At the DFT-r2SCAN level, Au interstitial at the 90° Shockley partial dislocation in Si (space group Fd-3m) (Burgers vector 1/6⟨112⟩, line along ⟨110⟩, glide plane (111), core structure: glide set, with the double-period reconstruction, one defect per 15.4 Å of line) shows a nearest-neighbour distance of Au in the bulk, charge state +1 of 2.45 Å and a net charge on the gold atom from Löwdin population analysis, for the bulk defect with total charge +1 of 0.77 e. At the DFT-PBEsol level, Ag-site Au impurity at the edge dislocation (b = 1/2⟨110⟩) in Ag (space group Fm-3m) (dislocation with b = 1/2⟨110⟩ lying along ⟨112⟩ in the (111) slip plane, defect–image distance 9.9 Å along the line) shows an Au nearest-neighbour distance at the dislocation core of 2.73 Å, a Löwdin atomic charge of Au at the dislocation core of 0.09 e, a separation between the most favourable binding site and the centre of the dislocation core of 5.5 Å and an excess Voronoi volume of its most stable site in the clean dislocation core of -2.0 %.